First-principles data

crystal & symmetry & system & functional & result \\
\hline
Co$_{8}$Fe & I4/mmm & face: (0 0 1) & DFT (r2SCAN) & Wulff-averaged surface energy 2.51 J/m^2; proportion of the equilibrium particle surface occupied by the dominant facet type 43 %; flatness of the equilibrium crystal shape 1; elongation of the Wulff shape 1.01; sphericity (Wulff construction) 0.96; formation energy of a 5-nanometer particle 0.210 eV atom⁻¹ \\
BaGa$_{3}$Ir & I4mm & - & r2SCAN+rVV10 & Wulff-averaged surface energy 1.028 J/m^2; proportion of the equilibrium particle surface occupied by the dominant facet type 39 %; flatness of the equilibrium crystal shape 1.04; elongation of the Wulff shape 1; sphericity (Wulff construction) 0.96; formation energy of a 5-nanometer particle -0.334 eV atom⁻¹ \\
InTi$_{2}$V & Cmcm & - & r2SCAN+rVV10 & Wulff-averaged surface energy 1.95 J/m^2; proportion of the equilibrium particle surface occupied by the dominant facet type 25 %; flatness of the equilibrium crystal shape 1; elongation of the Wulff shape 1.07; sphericity (Wulff construction) 0.95; formation energy of a 5-nanometer particle 0.094 eV atom⁻¹ \\
CaGePt & Pnma & - & DFT (r2SCAN) & Wulff-averaged surface energy 0.91 J/m^2; proportion of the equilibrium particle surface occupied by the dominant facet type 45 %; flatness of the equilibrium crystal shape 1.101; elongation of the Wulff shape 1.2; sphericity (Wulff construction) 0.91; formation energy of a 5-nanometer particle -0.833 eV atom⁻¹ \\
AuInPd$_{4}$ & P4/mmm & - & r2SCAN+rVV10 & Wulff-averaged surface energy 1.635 J/m^2; flatness of the equilibrium crystal shape 1; elongation of the Wulff shape 1; sphericity (Wulff construction) 0.93; formation energy of a 5-nanometer particle -0.154 eV atom⁻¹ \\
Co$_{4}$CuTi$_{3}$ & P4/mmm & - & DFT (r2SCAN) & Wulff-averaged surface energy 2.40 J/m^2; proportion of the equilibrium particle surface occupied by the dominant facet type 40 %; flatness of the equilibrium crystal shape 1.09; elongation of the Wulff shape 1; sphericity (Wulff construction) 0.95; formation energy of a 5-nanometer particle -0.032 eV atom⁻¹ \\
Ga$_{2}$MgN$_{4}$Si & Pmn2$_{1}$ & - & DFT (r2SCAN) & Wulff-averaged surface energy 2.08 J/m^2; proportion of the equilibrium particle surface occupied by the dominant facet type 40 %; flatness of the equilibrium crystal shape 1.01; formation energy of a 5-nanometer particle -0.808 eV atom⁻¹ \\
rock-salt LaO & Fm-3m & - & DFT (r2SCAN) & Wulff-averaged surface energy 0.916 J/m^2; proportion of the equilibrium particle surface occupied by the dominant facet type 63 %; flatness of the equilibrium crystal shape 1; elongation of the Wulff shape 1; sphericity (Wulff construction) 0.90; formation energy of a 5-nanometer particle -2.926 eV atom⁻¹ \\